First-principles data

hydrolysis of the Ta–O bond in the Ta₂O₅ cluster model TaO(OH)₂-OTaO(OH)₂ by H2O in aqueous solution, 4 further explicit waters, in pure water, hydrolysis / ωB97M-V/SMD//B3LYP-D4 (remark: this method missed its lab check; includes the metal's uptake of water; the metal may hold too few waters; forms with a further bridge, which can be much lower, were left out) / ΔG of the reactant complex vs. separated reactants (25 °C): -104.7 kJ mol⁻¹ / free energy change from the separate reactants to the Ta-O bond-breaking transition state at 25 °C: -38.9 kJ mol⁻¹ / ΔG of the product complex vs. separated reactants (25 °C): -67.7 kJ mol⁻¹
N-substituted o-HfO₂ (Pca2₁, polar) with N on 3.12% of anion sites and compensating vacancies on 1.56% of O sites, (111) film at 0% biaxial strain, Hf32O61N2 cell, uniform polarization reversal with the polar and spacer layers swapping roles / r2SCAN+rVV10 (remark: this method missed its lab check; another path to the same state is lower; real films switch at far lower fields) / forward-switching intrinsic Ec, from the steepest gradient of the energy–polarization path: 17.1 MV/cm / intrinsic coercive field from the maximum slope of the switching path, backward: 14.4 MV/cm
zinc-blende GaAs (space group F-43m), B on Ga's site next to a vacancy of As, net spin 0 μB at charge +1 and 1 μB at charge 0, in a metastable form at charge 0 / DFT (r2SCAN) (remark: this method missed its lab check) / trap level Et − Ev (0/+1): 0.77 eV / trap depth Ec − Et (0/+1): 0.19 eV
monoclinic HfO2 (space group P21/c), Ba on Hf's site next to S on O's site, charge +2, on the O site with 3 Hf at 2.04 to 2.14 Å, atom: O with 1 S at 1.65 Å, 2 Hf at 2.13 to 2.31 Å and 1 Ba at 2.57 Å, 1.6 Å from the defect / r2SCAN ΔSCF (remark: such values missed their lab check) / ΔEB(O 1s) relative to the same site in the perfect lattice: 2.24 eV / ΔEB(O 1s) relative to the perfect-crystal O site average: 1.99 eV / initial-state component of the oxygen 1s XPS chemical shift, referenced to the same crystallographic site in the defect-free host: 2.31 eV / final-state term of the O 1s CLS (referenced to the equivalent site in the defect-free bulk): -0.07 eV
formation of HCl and SiHF(SiH₃)(OSiH₃) from SiHF(SiH₃)₂ and HOCl in aqueous solution, undissociated molecules at 1 mol/L in pure water, no explicit solvent / r2SCAN-D4/SMD//B3LYP-D4 (remark: checked against only a few measurements) / Gibbs free energy change for the reaction at 25 °C: -433.6 kJ mol⁻¹
substitutionally Cd-doped Σ9 (221)[11̄0] symmetric tilt boundary in fcc Al, one Cd atom per 0.48 nm² of boundary, pulled along its normal at 0 K with the lateral lattice held, 80-site bicrystal 5.6 Å across at its narrowest with boundaries 14 Å apart / DFT (PBEsol) (remark: not checked against measurements; the clean boundary gave way in part first, so it may depend much on the loading steps; too small to tell from the scatter between runs) / ideal tensile strength change vs. pristine GB: -2.6 %
aqueous oxidation of the Si-As bond of SiH2(OH)-AsH2 (a cluster model of arsenic-doped silicon) by H2O2 with HCl, 3 further explicit waters, etchant at 1 mol/L, its parts already together, multistep oxidation / ωB97M-V/C-PCM//B3LYP-D4 (remark: this method missed its lab check) / ΔG of the reactant complex vs. separated reactants (25 °C): 26.8 kJ mol⁻¹ / free energy of intermediate 1 (adduct) at 25 °C with respect to the separated reactants: 34.9 kJ mol⁻¹ / ΔG‡(TS2, H transfer) measured from the separated reactants at 25 °C: 41.3 kJ mol⁻¹ / ΔG(IM2) relative to isolated reactants (adduct, T = 25 °C): 43.4 kJ mol⁻¹ / free energy of transition state 3 relative to the isolated reactants, As-O bond forming while the Si-As and O-O bonds break with H transfer, 25 °C: 83.3 kJ mol⁻¹ / ΔG of the product complex vs. separated reactants (25 °C): -375.7 kJ mol⁻¹
interstitial O at the metastable form of the Σ5 (310)[001] symmetric tilt grain boundary in θ-CuAl2, one solute atom per 0.91 nm² / DFT (PBEsol) (remark: not checked against measurements; a lower structure may exist; the fracture surfaces are metastable) / free-surface minus interface segregation energy per solute atom (Rice-Wang, negative = embrittling), with the most stable site on either fracture surface: -0.25 eV
clean p(2×2)-reconstructed Si₀.₅Ge₀.₅(100) surface with asymmetric dimers, O atom (bonded to H and C) of intact adsorbed HCOOH, coverage 0.82 per nm² / HSE06 ΔSCF on r2SCAN+rVV10 geometries (remark: not checked against measurements; one random arrangement of the alloy; less sure, as electrons probably drifted into a level that the hole pulls down) / change in oxygen 1s binding energy from that of oxygen bonded to hydrogen and carbon in HCOOH vapor: -1.79 eV
bare β-Ga2O3(010), surface Ga atom (bonded to 3 O, and to F of the adsorbate; 0.1 Å below the adsorbate-free surface's top heavy atom; one of 3 alike) beside intact adsorbed MoF6, coverage 0.73 per nm² / r2SCAN ΔSCF on r2SCAN+rVV10 geometries (remark: its lab check passed, but had no case like this; the surface is metastable, as it has a lower form; partly dissociated, with a bond stretched by over 18%; at best metastable, as a reacted form is lower; a bond of the surface opens) / Ga 2p3/2 binding energy shift relative to the substrate peak: -0.09 eV / initial-state contribution to the Ga 2p3/2 core-level shift relative to the substrate peak: -0.27 eV / final-state relaxation term in BE(Ga 2p3/2) − BE(substrate Ga 2p3/2): 0.18 eV
gallium and lanthanum co-doped AlN, rocksalt phase, at 4.17% and 4.17% of the cation sites, respectively, stress-free, one quasi-random Al44Ga2La2N48 cell / HSE06 on r2SCAN+rVV10 geometries (remark: not checked against measurements) / ΔEv relative to wurtzite (anion alignment): 0.45 eV / conduction-band offset relative to the wurtzite phase, aligned at the anions: 0.75 eV
excess Ge atom in non-crystalline Mo₂C, relaxed from the largest voids, mean over sites / PBEsol on r2SCAN geometries (remark: not checked against measurements; a learned potential made the glass) / solution energy with bulk germanium as the reference state: 0.93 eV
an intermediate of the gas-phase insertion RhCl(CO)2 + GeH2 → Rh(GeH2Cl)(CO)2, singlet, with both the old and the new bonds, off the path / PW6B95-D3(BJ)//ωB97X-D3(BJ) (remark: not checked against measurements) / H(298 K) − ΣH(free reactants, 298 K): -219.0 kJ mol⁻¹
niobium phosphide (space group #109), free-standing (112) slab, 0.66 nm thick,, 6 atomic layers, unlike faces with the top one Nb-terminated, with 3.4 O atoms/nm² adsorbed in an ordered layer on the top face / RPBE on rescaled r2SCAN geometries / electronic density of states D(EF) per atom of the conducting material: 0.574 states/(eV atom)
amorphous Si₃N₄ with 4.3 NH₂/nm² and 4.3 NH/nm², band of the Si-N stretch of NH2 bonded to Si (mixed with the motion of the slab's own bonds; the higher in wavenumber of 2 such; 2 modes per cell) at the reacting site after the step N-H* + SiMe3(NMe2) → N-SiMe3* + HNMe2, 1.2 nm² cell / DFT (PBEsol) (remark: such values missed their lab check in r2SCAN+rVV10; one small patch, and a learned potential made the glass; the product may have lower forms) / intensity-weighted ⟨ν̃_harm⟩: 835 cm-1
near-interfacial O_i defect in an a-ZrO₂/a-Al₂O₃ stack, 3.2 Å into the amorphous ZrO2 from interface 2, bonded to 2 O at charge +2, bonded to 3 Zr at charge -2 / hybrid DFT (HSE06) (remark: one site in one model; its depth differs with its charge; this method missed its lab check) / effective correlation energy U (negative for negative-U behavior), charge state +1: 0.11 eV
wurtzite GaN co-doped with Li (8.33% of cation sites) and Ti (16.7% of cation sites), stress-free, one quasi-random Ga36Ti8Li4N48 cell, uniform polarization reversal through the layered hexagonal structure / DFT (LDA) (remark: the same calculation in r2SCAN+rVV10 missed its lab check; real films switch at far lower fields) / forward-switching intrinsic Ec, from the steepest gradient of the energy–polarization path: 24.4 MV/cm / intrinsic coercive field from the maximum slope of the switching path, backward: 25.9 MV/cm
amorphous multicomponent oxide with In, Ga and Zn cations in a mole ratio of 1:1:2, Ga atom (neighbours O at 1.81, 1.86, 1.87 and 1.88 Å; nearest metal Ga at 3.06 Å; 2.45 Å from the defect) at interstitial H (charge +1; as a hydroxyl; nearest metals Ga at 2.5 Å, Zn at 2.6 Å, Ga at 2.7 Å, In at 2.7 Å and In at 2.8 Å) / DFT (r2SCAN) (remark: such values missed their lab check; a learned potential made the glass; includes a lasting rearrangement of the glass) / ⁷¹Ga quadrupole coupling C_Q (eQV_zz/h): -11.4 MHz / quadrupolar asymmetry parameter ηQ: 0.69
hydrolytic cleavage of the Si-O bond in aqueous Si(CH₃)F₂-OSiH₃ (a cluster representing a low-k OSG dielectric), 3 further explicit waters, in pure water, an alternative to the lowest path found, associative path / ωB97M-V/C-PCM//B3LYP-D4 (remark: this method missed its lab check) / activation free energy at 25 °C (largest rise from the reactants or any earlier minimum): 87.5 kJ mol⁻¹
α-cristobalite SiO2(101) with 4.9 single silanols per nm², Sb atom (in HIOSb; bonded to O and I, and to O of the surface) of the adsorbed product of the step O-SbI2* + H2O → O-SbI(OH)* + HI (earlier: SbI3 binds at O-H and loses I as HI), coverage 0.61 per nm² / r2SCAN on r2SCAN+rVV10 geometries (remark: the product may have lower forms; less sure, as electrons probably drifted into a level that the hole pulls down) / Bader charge on core-ionised Sb, counting the hole's positive charge: 1.96 e / Bader electrons gained by the adsorbate upon core-hole creation (overestimates the charge transfer): 0.23
tausonite (STO), Co on the Sr site / hybrid DFT (HSE06) / shortest Co–O bond length, q = +3: 1.78 Å / displacement of Co from the lattice site in charge state +3: 1.18 Å / shortest Co–O bond length, q = +2: 1.79 Å / displacement of Co from the lattice site in charge state +2: 1.17 Å / shortest Co–O bond length, q = 0: 2.02 Å / displacement of Co from the lattice site in charge state 0: 0.96 Å
a regular Al-O bond near the interface of Al2O3 on In-terminated InP(001), 1.3 Å into the amorphous Al2O3 from interface 1, the upper cation-terminated (001) face of InP against Al2O3, total charge 0, reaction: among the atoms of Al-O + HF, a step that breaks In-O, O-Al, Al-F, Al-O and O-H and forms In-F, In-O, O-H and Al-F / DFT (r2SCAN) (remark: one path at one site in one model; a more direct path may be much lower; an end point may not be fully relaxed; more than one step, with one saddle converged; the path dips below its start; the products have a lower arrangement; only H's modes are counted, with one too many at the saddle; not checked against measurements) / ZPE correction to the forward barrier (H): -0.004 eV / zero-point energy contribution to the forward reaction barrier for deuterium: -0.003 eV / zero-point vibrational energy correction to the reverse activation barrier, ordinary hydrogen (¹H): -0.006 eV / zero-point vibrational energy correction to the reverse activation barrier, deuterium isotope: -0.004 eV / ΔE_ZPE (reaction, H): 0.002 eV / zero-point energy correction to the reaction energy, with deuterium: 0.001 eV
the reaction SiH2I2* → SiH2I* + I* on Si-terminated NbSi2(10-12) precovered with 7.8 CH3O per nm², 1.53 nm² cell / harmonic transition-state theory on r2SCAN+rVV10//rev-vdW-DF2 (remark: the same calculation in rev-vdW-DF2 missed its lab check on clean surfaces' barriers; the surface itself rearranges; the layer rearranges into a higher form than its reference, and a lower one may exist; an adsorbed state may be short-lived; the saddle has no imaginary mode on a rigid slab) / log₁₀(k_−1/s⁻¹), reverse step, per site with θ = 1 for each reacting adsorbate, T = 300 °C: -6.1
4H-silicon carbide (space group #186), Rh interstitial defect, 4H polytype, charge 0, spin 1/2, about C1 symmetry, nucleus: Si with 4 C at 1.85 to 2.03 Å and 1 Rh at 2.26 Å, 1.97 Å from the atom with the most spin / hybrid DFT (HSE06) (remark: the isotropic part lacks core polarization) / ²⁹Si principal hyperfine coupling constant (smallest in magnitude): 19.8 MHz / ²⁹Si principal hyperfine coupling constant (intermediate in magnitude): 20.7 MHz / largest-magnitude principal component of A(²⁹Si): 21.9 MHz